DFT results

- ordered Ge1.5Si1.5N4 (P-6, hexagonal), In-for-Ge substitution, 1 out of 6: mBJ (remark: doubtful) net spin magnetic moment per cell 0.999 μ_B, maximum atom-resolved spin moment 0.530 μ_B
- ordered Hf0.4Zr0.6S2, P-for-S substitution (site 2 of 5) in a sheet, 1 out of 20: r2SCAN meta-GGA substitution energy 3.1 eV
- GeO8SiSnZr (Pmmm, orthorhombic): SevenNet-0 (machine-learned potential) bulk elastic modulus 207 GPa
- ordered WSe1.5Te0.5 (P21/m, monoclinic): PBE+D3(BJ) average interlayer distance d 6.562 angstrom
- InGaAlAs3 (Imm2): PET-MAD-S 1.6 (machine-learned potential) atomic volume 25 Å³ per atom
- ordered Ga0.6Al0.4As (R3m, rhombohedral), Sb-for-As substitution (site 1 of 5), 1 out of 20: revPBE+D3(BJ) calculated widest gap in the density of states around EF 0.814 eV, calculated energy gap between occupied and unoccupied states 0.814 eV [expt.: Ga0.6Al0.4As (alloy, F-43m): band gap = 1.92 eV (film, 296 K, band-edge photoluminescence peak energy, composition by AES)]
- BaSrSbVO6 (F-43m): PBE+U maximum atom-resolved spin moment 1.937 μ_B
- GeSb2Se4, Te-for-Se substitution (site 4 of 4) in a sheet, 1 out of 16: vdW-DF-C09 calculated energy gap between occupied and unoccupied states 0.089 eV
- PdPtSr (Imma, orthorhombic): AM05 (remark: doubtful: it includes the strain energy of another functional's geometry) ΔE_mix vs. Fd-3m SrPt2 and Fd-3m SrPd2 -5.894 meV per atom
- HfSe4Sn (P2/m, monoclinic), sheet, layer count 2: DFT-LDA work function Φ 6.0 eV
- CdGeO3 (R-3c), Sb substituting for Ge, 1 in 8: PBEsol+D3(BJ) (remark: doubtful: it includes the strain energy of another functional's geometry) substitution energy 1.6 eV
- Al2As4Ga3P (Cm, monoclinic): PET-OMat-S (machine-learned potential) E_f -0.4 eV atom⁻¹
- smithsonite (ZnCO3) (R-3c), neutral Zn vacancy, 40-atom cell: DFT (PBEsol) (remark: doubtful: the moment doesn't fit the electron count, so bands are partly filled on this k-mesh) net spin magnetic moment per cell 1.811 μ_B, maximum atom-resolved spin moment 0.095 μ_B
- ordered SnS1.4Se0.6, sheet: HSE03 (remark: doubtful) electron affinity 5.1 eV
- MoNW (110) surface (I41md, tetragonal), 7.5 Å thin film: DFT (PBE) work function Φ 3.9 eV
- ordered AlP0.75As0.25 (Amm2, orthorhombic): r2SCAN meta-GGA a 3.908 angstrom, b lattice parameter 7.817 angstrom, lattice constant c 11.05 angstrom